When Al6Co2RhRu3 (space group Cmmm) is calculated with r²SCAN+rVV10 (remark: doubtful: it includes the strain energy of another functional's geometry), the formation enthalpy is -0.76 eV/atom.
We ran PBE on TiHfLaKO6 (space group F-43m) (remark: doubtful: it includes the strain energy of another functional's geometry) and found that its formation enthalpy is -3.04 eV/atom.